Simulation summary

* 2H-WS2 (P63/mmc) doped on the W site to Nb/(Nb + W) = 12.5% (2.3×10²¹ cm⁻³), bulk layered crystal, periodic array of neutral dopants, at the undoped r2SCAN+rVV10 lattice, no spin-orbit coupling: LAK on r2SCAN+rVV10 geometries (remark: not checked against measurements) centroid of the Nb d resonance in the conduction band with respect to the VBM 2.71 eV, onset of the Nb d band within the conduction band, measured from the valence band top 2.25 eV, upper edge of the Nb d level in the conduction band relative to the VBM 3.20 eV, electron occupancy of the resonant Nb d level in the CB 0.0 %, percentage niobium character of the resonant Nb d level in the conduction band 38 %